First-principles data

When Si2H6 adsorbed on Ni/Si-terminated NiSi(111) precovered with 1.9 Me-amd per nm² (1.54 nm² cell, Me-amd: N,N'-dimethylacetamidinate) is calculated with rev-vdW-DF2 (remark: an adsorbed state may be short-lived; the search may have missed a lower arrangement of the layer), the maximum Si–H bond distance in the adsorbate is 1.50 angstrom and the d_Si–Si of the adsorbed species is 2.34 angstrom.